Relaxed structures from a DFT study of RuCp2 adsorbed on Al-terminated RuAl(100) precovered with 3.1 CH3CH(CH2)CH3 per nm²

They can include metastable forms and reference structures, such as a clean host or a free molecule. Learned potentials proposed many of the starting structures, and made any amorphous part.

A slab (Al72C30H55Ru55), relaxed in rev-vdW-DF2 with the first 72 atoms held:
212
Lattice="12.6974 0 0 0 12.6974 0 0 0 30" pbc="T T F"
Al 0 0 6
Al 4.233 0 6
Al 8.465 0 6
Al 2.116 2.116 6
Al 6.349 2.116 6
Al 10.581 2.116 6
Al 0 4.233 6
Al 4.233 4.233 6
Al 8.465 4.233 6
Al 2.116 6.349 6
Al 6.349 6.349 6
Al 10.581 6.349 6
Al 0 8.465 6
Al 4.233 8.465 6
Al 8.465 8.465 6
Al 2.116 10.581 6
Al 6.349 10.581 6
Al 10.581 10.581 6
Ru 2.116 0 7.496
Ru 6.349 0 7.496
Ru 10.581 0 7.496
Ru 0 2.116 7.496
Ru 4.233 2.116 7.496
Ru 8.465 2.116 7.496
Ru 2.116 4.233 7.496
Ru 6.349 4.233 7.496
Ru 10.581 4.233 7.496
Ru 0 6.349 7.496
Ru 4.233 6.349 7.496
Ru 8.465 6.349 7.496
Ru 2.116 8.465 7.496
Ru 6.349 8.465 7.496
Ru 10.581 8.465 7.496
Ru 0 10.581 7.496
Ru 4.233 10.581 7.496
Ru 8.465 10.581 7.496
Al 0 0 8.993
Al 4.233 0 8.993
Al 8.465 0 8.993
Al 2.116 2.116 8.993
Al 6.349 2.116 8.993
Al 10.581 2.116 8.993
Al 0 4.233 8.993
Al 4.233 4.233 8.993
Al 8.465 4.233 8.993
Al 2.116 6.349 8.993
Al 6.349 6.349 8.993
Al 10.581 6.349 8.993
Al 0 8.465 8.993
Al 4.233 8.465 8.993
Al 8.465 8.465 8.993
Al 2.116 10.581 8.993
Al 6.349 10.581 8.993
Al 10.581 10.581 8.993
Ru 2.116 0 10.489
Ru 6.349 0 10.489
Ru 10.581 0 10.489
Ru 0 2.116 10.489
Ru 4.233 2.116 10.489
Ru 8.465 2.116 10.489
Ru 2.116 4.233 10.489
Ru 6.349 4.233 10.489
Ru 10.581 4.233 10.489
Ru 0 6.349 10.489
Ru 4.233 6.349 10.489
Ru 8.465 6.349 10.489
Ru 2.116 8.465 10.489
Ru 6.349 8.465 10.489
Ru 10.581 8.465 10.489
Ru 0 10.581 10.489
Ru 4.233 10.581 10.489
Ru 8.465 10.581 10.489
Al 10.571 6.344 11.946
Al 8.474 0.012 11.986
Al 2.114 2.113 11.956
Al 6.352 2.119 11.958
Al 10.579 2.117 11.961
Al 4.242 4.245 11.988
Al 8.456 4.227 11.988
Al 12.695 4.218 11.959
Al 2.129 6.35 11.953
Al 6.346 6.343 11.965
Al 0.012 8.482 11.957
Al 4.229 8.451 11.978
Al 8.46 8.463 11.961
Al 2.117 10.584 11.96
Al 6.348 10.584 11.952
Al 10.582 10.586 11.954
Al 4.229 12.693 11.97
Al 12.693 12.693 11.981
Ru 2.085 0.001 13.542
Ru 10.582 0.001 13.525
Ru 0 2.082 13.522
Ru 4.226 2.142 13.508
Ru 8.468 2.124 13.532
Ru 2.142 4.231 13.52
Ru 6.348 4.232 13.534
Ru 10.55 4.236 13.532
Ru 8.469 6.32 13.533
Ru 0 6.358 13.472
Ru 2.148 8.465 13.53
Ru 6.321 8.467 13.502
Ru 10.586 8.463 13.505
Ru 4.24 10.547 13.525
Ru 0 10.604 13.531
Ru 8.463 10.612 13.519
Ru 6.379 12.696 13.518
Ru 4.229 6.345 13.552
Al 6.348 2.118 14.739
Al 0.001 4.229 14.717
Al 8.444 8.47 14.722
Al 10.579 10.582 14.749
Al 4.236 12.692 14.725
Al 2.114 2.12 14.777
Al 10.577 2.117 14.758
Al 2.099 6.348 14.755
Al 6.346 6.345 14.761
Al 10.602 6.351 14.762
Al 0.021 8.47 14.769
Al 2.124 10.578 14.759
Al 6.353 10.583 14.771
Al 8.493 0.016 15.068
Al 12.67 0.001 15.09
Al 4.24 4.23 15.077
Al 8.443 4.233 15.098
Al 4.239 8.441 15.083
H 4.712 1.538 16.991
C 8.402 0.163 17.089
C 4.07 4.243 17.105
C 8.329 4.193 17.136
H 8.75 6.945 17.114
H 5.644 8.021 17.125
C 4.593 8.377 17.091
C 12.556 12.428 17.102
H 12.244 2.517 17.167
H 2.557 10.254 17.183
H 9.506 10.299 17.172
H 7.664 0.974 17.257
H 2.504 2.752 17.283
H 7.835 3.224 17.349
H 3.501 5.169 17.326
H 6.65 5.547 17.286
H 0.391 11.469 17.269
H 11.492 12.198 17.315
H 9.359 0.58 17.465
H 5.063 4.416 17.55
H 5.065 10.45 17.472
H 7.156 11.136 17.494
H 9.337 4.077 17.585
C 1.117 7.055 17.604
H 2.198 7.171 17.59
H 4.028 7.558 17.58
C 11.539 7.555 17.643
C 0.157 8.132 17.555
H 10.607 8.112 17.646
H 0.382 9.198 17.551
H 0.826 4.824 17.73
C 0.391 5.82 17.692
C 11.686 6.124 17.711
H 10.883 5.395 17.785
H 1.398 1.007 17.907
C 3.412 3.077 17.855
C 7.554 5.291 17.889
C 4.34 1.866 17.977
C 4.502 9.631 17.972
C 8.005 11.673 17.978
C 8.335 6.59 18.073
C 0.351 0.736 18.153
C 12.214 2.021 18.153
C 3.067 10.118 18.158
C 9.14 10.663 18.151
H 11.157 1.796 18.381
H 3.835 1.007 18.451
H 7.688 7.386 18.477
H 5.22 2.119 18.591
H 2.475 9.389 18.736
H 8.816 9.782 18.731
H 3.029 11.086 18.683
H 9.996 11.121 18.674
H 9.169 6.449 18.78
H 12.572 2.742 18.908
H 6.475 3.893 19.189
H 2.261 4.345 19.235
H 6.626 0.082 19.265
C 2.94 3.479 19.261
C 7.064 4.818 19.264
H 6.202 9.132 19.255
C 5.138 9.4 19.349
Ru 12.649 7.047 19.444
C 7.524 12.147 19.356
C 0.349 0.123 19.561
H 0.961 11.905 19.595
H 8.311 0.056 19.836
H 2.426 2.648 19.773
H 6.442 5.582 19.761
H 3.812 3.765 19.873
H 7.931 4.606 19.913
H 4.628 8.565 19.861
H 12.018 12.548 19.854
H 5.065 10.291 19.993
H 7.286 11.307 20.026
H 0.74 0.825 20.317
H 0.756 9.343 21.088
C 1.219 7.143 21.225
H 2.305 7.119 21.199
C 11.725 7.907 21.228
C 0.4 8.318 21.167
H 10.86 8.565 21.206
C 0.353 6.004 21.322
C 11.696 6.477 21.325
H 0.668 4.966 21.384
H 10.804 5.858 21.389

A slab (Al72C30H55Ru55), relaxed in rev-vdW-DF2 with the first 72 atoms held:
212
Lattice="12.6974 0 0 0 12.6974 0 0 0 30" pbc="T T F"
Al 0 0 6
Al 4.233 0 6
Al 8.465 0 6
Al 2.116 2.116 6
Al 6.349 2.116 6
Al 10.581 2.116 6
Al 0 4.233 6
Al 4.233 4.233 6
Al 8.465 4.233 6
Al 2.116 6.349 6
Al 6.349 6.349 6
Al 10.581 6.349 6
Al 0 8.465 6
Al 4.233 8.465 6
Al 8.465 8.465 6
Al 2.116 10.581 6
Al 6.349 10.581 6
Al 10.581 10.581 6
Ru 2.116 0 7.496
Ru 6.349 0 7.496
Ru 10.581 0 7.496
Ru 0 2.116 7.496
Ru 4.233 2.116 7.496
Ru 8.465 2.116 7.496
Ru 2.116 4.233 7.496
Ru 6.349 4.233 7.496
Ru 10.581 4.233 7.496
Ru 0 6.349 7.496
Ru 4.233 6.349 7.496
Ru 8.465 6.349 7.496
Ru 2.116 8.465 7.496
Ru 6.349 8.465 7.496
Ru 10.581 8.465 7.496
Ru 0 10.581 7.496
Ru 4.233 10.581 7.496
Ru 8.465 10.581 7.496
Al 0 0 8.993
Al 4.233 0 8.993
Al 8.465 0 8.993
Al 2.116 2.116 8.993
Al 6.349 2.116 8.993
Al 10.581 2.116 8.993
Al 0 4.233 8.993
Al 4.233 4.233 8.993
Al 8.465 4.233 8.993
Al 2.116 6.349 8.993
Al 6.349 6.349 8.993
Al 10.581 6.349 8.993
Al 0 8.465 8.993
Al 4.233 8.465 8.993
Al 8.465 8.465 8.993
Al 2.116 10.581 8.993
Al 6.349 10.581 8.993
Al 10.581 10.581 8.993
Ru 2.116 0 10.489
Ru 6.349 0 10.489
Ru 10.581 0 10.489
Ru 0 2.116 10.489
Ru 4.233 2.116 10.489
Ru 8.465 2.116 10.489
Ru 2.116 4.233 10.489
Ru 6.349 4.233 10.489
Ru 10.581 4.233 10.489
Ru 0 6.349 10.489
Ru 4.233 6.349 10.489
Ru 8.465 6.349 10.489
Ru 2.116 8.465 10.489
Ru 6.349 8.465 10.489
Ru 10.581 8.465 10.489
Ru 0 10.581 10.489
Ru 4.233 10.581 10.489
Ru 8.465 10.581 10.489
Al 10.571 6.344 11.947
Al 8.474 0.012 11.986
Al 2.114 2.113 11.956
Al 6.353 2.119 11.958
Al 10.579 2.117 11.96
Al 4.242 4.245 11.988
Al 8.456 4.227 11.988
Al 12.695 4.218 11.959
Al 2.13 6.35 11.953
Al 6.346 6.343 11.965
Al 0.012 8.482 11.957
Al 4.229 8.451 11.979
Al 8.46 8.463 11.961
Al 2.117 10.584 11.96
Al 6.348 10.584 11.952
Al 10.583 10.586 11.954
Al 4.229 12.693 11.97
Al 12.693 12.693 11.981
Ru 2.085 0.001 13.542
Ru 10.582 0.001 13.525
Ru 0 2.082 13.522
Ru 4.226 2.142 13.507
Ru 8.468 2.123 13.531
Ru 2.142 4.231 13.521
Ru 6.348 4.232 13.534
Ru 10.55 4.236 13.531
Ru 8.47 6.319 13.534
Ru 0 6.357 13.472
Ru 2.148 8.464 13.53
Ru 6.321 8.467 13.502
Ru 10.585 8.463 13.505
Ru 4.24 10.546 13.525
Ru 0.001 10.604 13.532
Ru 8.463 10.612 13.518
Ru 6.379 12.695 13.518
Ru 4.229 6.344 13.553
Al 6.348 2.117 14.739
Al 0.001 4.229 14.718
Al 8.443 8.469 14.723
Al 10.579 10.581 14.749
Al 4.236 12.692 14.724
Al 2.114 2.12 14.777
Al 10.577 2.116 14.758
Al 2.099 6.347 14.756
Al 6.346 6.344 14.761
Al 10.603 6.35 14.762
Al 0.021 8.47 14.769
Al 2.124 10.578 14.76
Al 6.354 10.583 14.771
Al 8.493 0.015 15.067
Al 12.67 0.001 15.09
Al 4.24 4.228 15.077
Al 8.443 4.232 15.097
Al 4.24 8.441 15.083
H 4.708 1.525 16.985
C 8.402 0.159 17.089
C 4.076 4.234 17.106
C 8.329 4.184 17.136
H 8.751 6.936 17.12
H 5.65 8.028 17.125
C 4.596 8.378 17.092
C 12.557 12.427 17.102
H 12.241 2.517 17.169
H 2.549 10.241 17.187
H 9.508 10.295 17.165
H 7.661 0.968 17.257
H 2.506 2.747 17.285
H 7.833 3.215 17.345
H 3.514 5.162 17.332
H 6.652 5.54 17.297
H 0.394 11.469 17.27
H 11.493 12.195 17.315
H 9.357 0.579 17.465
H 5.072 4.401 17.547
H 5.056 10.454 17.474
H 7.158 11.131 17.493
H 9.337 4.063 17.583
C 1.126 7.036 17.61
H 2.206 7.159 17.602
C 11.545 7.523 17.639
H 4.036 7.555 17.58
C 0.161 8.108 17.558
H 10.611 8.076 17.64
H 0.379 9.175 17.554
H 0.847 4.803 17.735
C 0.407 5.797 17.696
C 11.7 6.093 17.709
H 10.901 5.36 17.779
H 1.396 1.008 17.91
C 3.416 3.068 17.855
C 7.558 5.28 17.895
C 4.34 1.853 17.973
C 4.499 9.631 17.974
C 8.008 11.667 17.977
C 8.343 6.577 18.08
C 9.144 10.657 18.145
C 0.349 0.736 18.154
C 12.211 2.019 18.154
C 3.061 10.11 18.161
H 3.833 0.996 18.448
H 11.154 1.794 18.381
H 7.699 7.372 18.493
H 5.223 2.103 18.584
H 2.473 9.379 18.742
H 8.821 9.775 18.724
H 3.018 11.079 18.684
H 10.001 11.115 18.669
H 9.182 6.431 18.78
H 12.568 2.74 18.909
H 6.483 3.878 19.193
H 2.276 4.338 19.241
H 6.633 0.075 19.269
C 2.95 3.469 19.263
C 7.074 4.802 19.27
H 6.203 9.141 19.252
C 5.139 9.403 19.349
Ru 12.65 7.023 19.446
C 7.531 12.14 19.357
C 0.347 0.123 19.562
H 0.961 11.907 19.598
H 8.319 0.047 19.836
H 2.433 2.64 19.774
H 6.455 5.565 19.773
H 3.825 3.749 19.874
H 7.943 4.585 19.914
H 4.634 8.566 19.862
H 12.016 12.544 19.853
H 5.063 10.295 19.993
H 7.294 11.298 20.026
H 0.733 0.827 20.318
H 0.521 9.39 21.084
C 1.204 7.248 21.225
H 2.288 7.334 21.2
C 11.644 7.788 21.229
C 0.271 8.335 21.166
H 10.717 8.356 21.206
C 0.457 6.028 21.325
C 11.76 6.362 21.328
H 0.876 5.027 21.389
H 10.934 5.658 21.395

A slab (Al72C30H55Ru55), relaxed in rev-vdW-DF2 with the first 72 atoms held:
212
Lattice="12.6974 0 0 0 12.6974 0 0 0 30" pbc="T T F"
Al 0 0 6
Al 4.233 0 6
Al 8.465 0 6
Al 2.116 2.116 6
Al 6.349 2.116 6
Al 10.581 2.116 6
Al 0 4.233 6
Al 4.233 4.233 6
Al 8.465 4.233 6
Al 2.116 6.349 6
Al 6.349 6.349 6
Al 10.581 6.349 6
Al 0 8.465 6
Al 4.233 8.465 6
Al 8.465 8.465 6
Al 2.116 10.581 6
Al 6.349 10.581 6
Al 10.581 10.581 6
Ru 2.116 0 7.496
Ru 6.349 0 7.496
Ru 10.581 0 7.496
Ru 0 2.116 7.496
Ru 4.233 2.116 7.496
Ru 8.465 2.116 7.496
Ru 2.116 4.233 7.496
Ru 6.349 4.233 7.496
Ru 10.581 4.233 7.496
Ru 0 6.349 7.496
Ru 4.233 6.349 7.496
Ru 8.465 6.349 7.496
Ru 2.116 8.465 7.496
Ru 6.349 8.465 7.496
Ru 10.581 8.465 7.496
Ru 0 10.581 7.496
Ru 4.233 10.581 7.496
Ru 8.465 10.581 7.496
Al 0 0 8.993
Al 4.233 0 8.993
Al 8.465 0 8.993
Al 2.116 2.116 8.993
Al 6.349 2.116 8.993
Al 10.581 2.116 8.993
Al 0 4.233 8.993
Al 4.233 4.233 8.993
Al 8.465 4.233 8.993
Al 2.116 6.349 8.993
Al 6.349 6.349 8.993
Al 10.581 6.349 8.993
Al 0 8.465 8.993
Al 4.233 8.465 8.993
Al 8.465 8.465 8.993
Al 2.116 10.581 8.993
Al 6.349 10.581 8.993
Al 10.581 10.581 8.993
Ru 2.116 0 10.489
Ru 6.349 0 10.489
Ru 10.581 0 10.489
Ru 0 2.116 10.489
Ru 4.233 2.116 10.489
Ru 8.465 2.116 10.489
Ru 2.116 4.233 10.489
Ru 6.349 4.233 10.489
Ru 10.581 4.233 10.489
Ru 0 6.349 10.489
Ru 4.233 6.349 10.489
Ru 8.465 6.349 10.489
Ru 2.116 8.465 10.489
Ru 6.349 8.465 10.489
Ru 10.581 8.465 10.489
Ru 0 10.581 10.489
Ru 4.233 10.581 10.489
Ru 8.465 10.581 10.489
Al 2.116 6.344 11.95
Al 2.12 10.587 11.948
Al 0.001 0.011 11.967
Al 4.236 0.01 11.987
Al 2.12 2.112 11.963
Al 6.346 2.116 11.961
Al 10.581 2.117 11.959
Al 0.004 4.234 11.979
Al 4.226 4.219 11.987
Al 8.469 4.234 11.974
Al 6.353 6.347 11.955
Al 10.579 6.343 11.957
Al 4.242 8.468 11.96
Al 8.466 8.472 11.977
Al 12.686 8.455 11.958
Al 6.349 10.581 11.958
Al 10.576 10.583 11.953
Al 8.459 12.691 11.986
Ru 6.346 -0.001 13.518
Ru 10.555 0.003 13.528
Ru 0 2.149 13.523
Ru 4.232 2.111 13.546
Ru 8.47 2.088 13.522
Ru 2.116 4.228 13.52
Ru 6.322 4.235 13.519
Ru 10.614 4.225 13.539
Ru 0 6.329 13.521
Ru 4.24 6.326 13.508
Ru 8.462 6.379 13.53
Ru 2.108 8.468 13.499
Ru 6.383 8.457 13.521
Ru 10.554 8.463 13.519
Ru 0.005 10.574 13.498
Ru 4.227 10.608 13.519
Ru 8.464 10.582 13.525
Ru 2.144 12.689 13.535
Al 0 0.015 14.739
Al 8.461 4.235 14.734
Al 2.123 6.345 14.732
Al 4.247 8.468 14.723
Al 6.35 10.58 14.743
Al 10.585 10.581 14.739
Al 2.12 2.114 14.759
Al 6.35 2.112 14.753
Al 10.584 2.113 14.789
Al 6.348 6.345 14.787
Al 10.583 6.347 14.752
Al 12.674 8.451 14.781
Al 2.112 10.572 14.777
Al 4.206 4.236 15.05
Al 4.254 0.009 15.086
Al 0.032 4.253 15.078
Al 8.462 8.497 15.081
Al 8.437 12.68 15.06
C 0.288 4.192 17.091
C 4.344 4.254 17.069
H 5.803 5.865 17.09
C 8.739 8.455 17.094
H 5.318 11.718 17.148
C 4.385 12.312 17.078
C 8.522 12.583 17.086
H 7.876 2.567 17.199
H 1.008 3.362 17.239
H 10.582 5.582 17.217
H 3.536 6.903 17.161
H 9.469 7.631 17.227
H 6.118 9.5 17.19
H 10.099 1.365 17.258
H 4.912 3.334 17.299
H 3.584 11.585 17.321
H 9.016 11.613 17.292
H 2.635 1.691 17.421
H 0.85 5.099 17.405
H 9.296 9.377 17.367
H 3.344 4.099 17.514
H 11.411 8.121 17.497
H 7.497 12.47 17.489
H 1.308 7.308 17.618
C 12.282 8.764 17.584
H 11.16 3.188 17.658
C 0.96 8.337 17.672
C 12.252 10.194 17.743
H 11.36 10.818 17.731
C 5.02 5.431 17.775
C 9.238 0.992 17.87
H 5.133 1.473 17.874
H 7.083 7.325 17.878
C 1.776 9.505 17.851
H 2.86 9.52 17.949
C 0.906 10.653 17.888
H 1.219 11.687 18.008
C 8.312 2.178 18.137
C 11.815 3.987 18.062
C 4.031 6.551 18.084
C 7.635 8.248 18.14
C 4.421 0.681 18.18
C 10.971 5.252 18.2
C 6.642 9.407 18.159
C 3.051 1.327 18.377
H 7.161 10.359 18.355
H 8.837 3.009 18.635
H 11.575 6.077 18.619
H 4.519 7.418 18.557
H 2.339 0.594 18.793
H 7.476 1.866 18.786
H 6.534 4.257 18.822
H 3.245 6.184 18.767
H 10.098 5.101 18.856
H 5.868 9.281 18.935
C 5.758 5.003 19.048
H 10.56 12.379 19.03
H 3.091 2.184 19.067
C 9.828 0.487 19.195
H 0.15 2.583 19.384
C 12.298 3.536 19.447
H 5.933 12.387 19.415
C 4.921 0.113 19.515
C 8.231 8.056 19.541
Ru 0.402 9.304 19.535
H 6.236 5.855 19.558
H 8.914 7.192 19.566
H 9.023 0.081 19.831
H 10.331 1.293 19.753
H 5.046 4.54 19.753
H 8.811 8.95 19.829
H 0.287 4.289 19.871
H 4.253 12.001 19.86
H 11.462 3.404 20.154
H 4.951 0.887 20.301
H 7.451 7.899 20.305
H 11.19 7.634 21.007
H 1.12 6.974 21.173
C 0.707 7.978 21.247
C 12.016 8.326 21.161
C 11.904 9.747 21.312
H 10.981 10.321 21.294
C 1.454 9.184 21.447
C 0.527 10.278 21.487
H 2.534 9.258 21.553
H 0.78 11.326 21.63

A slab (Al72C30H55Ru55), relaxed in rev-vdW-DF2 with the first 72 atoms held:
212
Lattice="12.6974 0 0 0 12.6974 0 0 0 30" pbc="T T F"
Al 0 0 6
Al 4.233 0 6
Al 8.465 0 6
Al 2.116 2.116 6
Al 6.349 2.116 6
Al 10.581 2.116 6
Al 0 4.233 6
Al 4.233 4.233 6
Al 8.465 4.233 6
Al 2.116 6.349 6
Al 6.349 6.349 6
Al 10.581 6.349 6
Al 0 8.465 6
Al 4.233 8.465 6
Al 8.465 8.465 6
Al 2.116 10.581 6
Al 6.349 10.581 6
Al 10.581 10.581 6
Ru 2.116 0 7.496
Ru 6.349 0 7.496
Ru 10.581 0 7.496
Ru 0 2.116 7.496
Ru 4.233 2.116 7.496
Ru 8.465 2.116 7.496
Ru 2.116 4.233 7.496
Ru 6.349 4.233 7.496
Ru 10.581 4.233 7.496
Ru 0 6.349 7.496
Ru 4.233 6.349 7.496
Ru 8.465 6.349 7.496
Ru 2.116 8.465 7.496
Ru 6.349 8.465 7.496
Ru 10.581 8.465 7.496
Ru 0 10.581 7.496
Ru 4.233 10.581 7.496
Ru 8.465 10.581 7.496
Al 0 0 8.993
Al 4.233 0 8.993
Al 8.465 0 8.993
Al 2.116 2.116 8.993
Al 6.349 2.116 8.993
Al 10.581 2.116 8.993
Al 0 4.233 8.993
Al 4.233 4.233 8.993
Al 8.465 4.233 8.993
Al 2.116 6.349 8.993
Al 6.349 6.349 8.993
Al 10.581 6.349 8.993
Al 0 8.465 8.993
Al 4.233 8.465 8.993
Al 8.465 8.465 8.993
Al 2.116 10.581 8.993
Al 6.349 10.581 8.993
Al 10.581 10.581 8.993
Ru 2.116 0 10.489
Ru 6.349 0 10.489
Ru 10.581 0 10.489
Ru 0 2.116 10.489
Ru 4.233 2.116 10.489
Ru 8.465 2.116 10.489
Ru 2.116 4.233 10.489
Ru 6.349 4.233 10.489
Ru 10.581 4.233 10.489
Ru 0 6.349 10.489
Ru 4.233 6.349 10.489
Ru 8.465 6.349 10.489
Ru 2.116 8.465 10.489
Ru 6.349 8.465 10.489
Ru 10.581 8.465 10.489
Ru 0 10.581 10.489
Ru 4.233 10.581 10.489
Ru 8.465 10.581 10.489
Al 0.003 0.001 11.958
Al 8.463 0.001 11.964
Al 2.114 2.127 11.978
Al 6.346 2.108 11.961
Al 10.589 2.114 11.965
Al 4.232 4.233 11.96
Al 8.466 4.231 11.969
Al 12.692 4.231 11.967
Al 2.115 6.34 11.978
Al 6.345 6.353 11.959
Al 10.588 6.352 11.965
Al 0.001 8.464 11.954
Al 4.23 8.466 11.953
Al 8.466 8.463 11.962
Al 2.116 10.585 11.971
Al 6.36 10.583 11.977
Al 10.57 10.58 11.979
Al 4.231 12.695 11.955
Ru 2.115 0.031 13.53
Ru 0.035 2.117 13.528
Ru 4.204 2.112 13.507
Ru 8.467 2.143 13.526
Ru 2.114 4.235 13.543
Ru 6.376 4.229 13.517
Ru 10.55 4.234 13.531
Ru 0.029 6.347 13.52
Ru 8.466 6.319 13.52
Ru 4.202 6.354 13.513
Ru 2.119 8.441 13.52
Ru 6.346 8.493 13.507
Ru 10.581 8.489 13.516
Ru 4.258 10.582 13.515
Ru 12.673 10.582 13.518
Ru 6.348 12.664 13.522
Ru 10.582 12.671 13.51
Ru 8.463 10.579 13.55
Al 6.33 2.095 14.741
Al 10.603 2.095 14.747
Al 4.252 4.235 14.739
Al 6.326 6.366 14.732
Al 2.118 10.583 14.738
Al -0.001 -0.001 14.779
Al 4.228 -0.001 14.768
Al 8.467 0.018 14.758
Al 12.679 4.235 14.767
Al 10.597 6.365 14.763
Al 8.464 8.441 14.754
Al 0.004 8.469 14.752
Al 4.232 8.467 14.773
Al 10.566 10.583 15.047
Al 2.134 2.149 15.085
Al 8.456 4.232 15.077
Al 2.119 6.336 15.074
Al 6.365 10.564 15.062
H 12.274 12.192 16.742
H 4.613 8.935 16.823
H 4.697 2.995 17.007
C 2.051 2.084 17.109
C 8.321 4.412 17.088
C 2.277 6.287 17.095
H 12.556 7.64 17.101
C 6.089 10.527 17.079
C 10.673 10.728 17.072
H 10.873 3.329 17.23
H 7.462 5.098 17.241
H 10.068 5.702 17.21
H 6.86 7.891 17.238
H 1.198 1.41 17.328
H 3.041 5.508 17.293
H 5.563 11.476 17.303
H 0.432 5.204 17.437
H 9.675 11.055 17.421
H 3.701 0.722 17.47
H 1.723 3.08 17.471
H 8.004 3.452 17.543
H 2.736 7.233 17.451
H 10.816 9.71 17.481
C 5.287 9.348 17.642
H 7.059 10.592 17.608
C 11.753 11.668 17.616
H 0.626 10.164 17.656
H 10.452 0.69 17.868
C 3.259 1.632 17.947
C 9.538 4.948 17.854
C 1.033 5.993 17.947
C 4.356 2.696 18.016
C 0.152 7.231 18.089
C 6.188 8.19 18.061
C 10.531 3.827 18.156
C 0.185 10.924 18.322
H 5.607 7.304 18.369
H 3.634 10.534 18.433
C 11.192 0.116 18.452
H 8.057 0.273 18.489
H 3.985 3.604 18.52
H 5.241 2.341 18.568
H 11.918 7.025 18.64
H 0.698 8.025 18.623
H 0.987 11.605 18.64
H 11.424 4.19 18.686
H 11.981 0.815 18.776
H 10.047 3.061 18.781
C 4.317 9.734 18.762
H 8.486 6.53 18.934
H 6.827 8.496 18.905
C 9.146 5.675 19.146
H 3.708 8.873 19.085
H 12.496 10.4 19.212
H 1.972 4.537 19.283
C 1.389 5.468 19.343
H 10.675 12.422 19.342
H 2.111 0.43 19.375
C 2.849 1.245 19.375
C 7.706 0.487 19.497
H 5.663 12.252 19.512
H 4.876 10.104 19.637
H 10.026 6.05 19.694
H 9.192 9.659 19.672
H 8.599 4.988 19.813
H 2.386 2.11 19.879
H 2 6.212 19.881
C 6.435 0.106 20.039
H 3.714 0.928 19.979
H 0.49 5.267 19.95
H 9.418 1.631 20.418
C 8.422 1.205 20.512
C 8.973 9.973 20.691
H 6.906 9.155 21.062
Ru 8.023 11.874 21.218
H 10.852 11.061 21.293
C 6.364 0.59 21.387
C 7.768 9.711 21.422
C 9.852 10.719 21.545
C 7.592 1.269 21.679
H 5.523 0.469 22.066
H 7.848 1.755 22.617
C 7.9 10.295 22.724
C 9.188 10.919 22.8
H 7.157 10.263 23.516
H 9.596 11.442 23.662
